First-principles data

According to PBEsol, monoclinic LiBSe2 (Cm, no. 8) (under an applied pressure of 5 GPa) has a computed band gap E_g of 0.00 eV.
At the GW (G0W0@PBE) level, monoclinic InGa5P3As3 (Pm, no. 6) shows a computed band gap E_g of 1.40 eV.
At the HSE06 level, Cd4SeTe3 (P1) (Cm order with 42% unlike pairs) shows a computed band gap E_g of 1.36 eV.
According to GW (G0W0@LDA), trigonal Sn2S3Se (P3m1, no. 156) has a computed band gap E_g of 0.90 eV.
When unstrained CuAlSe2 (chalcopyrite, I-42d) is measured, the band gap is 2.7 eV (direct). According to PBE, chalcopyrite CuAlSe2 ((001) in-plane biaxial strain of +3%) has a computed band gap E_g of 0.72 eV.
According to HSE06@PBE, monoclinic SrGa2As2 (P2_1/c, no. 14) ((001) in-plane biaxial strain of -2%) (remark: doubtful: the k-points may have missed a band edge, or a crossing of bands) has a computed band gap E_g of 1.56 eV.
At the PBE level, rhombohedral Hf8O13 (R-3, no. 148) (at the lattice parameters of Ti8O13) shows a computed band gap E_g of 0.30 eV.
According to rev-vdW-DF2, rhombohedral Ge2Bi2Te5 (R3m, no. 160) has a computed band gap E_g of 0.21 eV.